* Heusler VCo<sub>2</sub>Al: GGA-PBEsol average volume per atom 11 Å³ per atom